Formula, Symmetry, Method, Result
CrHf₆In₃Nb₂, Cmmm, r2SCAN meta-GGA, average bond length from Nb to its 8 closest atoms 2.903 Å
Nb₅TaV₄, Amm2, DFT (PBEsol), average bond length from Nb to its 8 closest atoms 2.749 Å
Mo₁₀NbTa, C2/m, r2SCAN meta-GGA, average bond length from Nb to its 8 closest atoms 2.757 Å; average bond length from Ta to its 8 closest atoms 2.760 Å
NbPt₂S₆Se₂Ta, Cm, r2SCAN+D3(BJ), average bond length from Nb to its 8 closest atoms 2.643 Å; average bond length from Ta to its 8 closest atoms 2.638 Å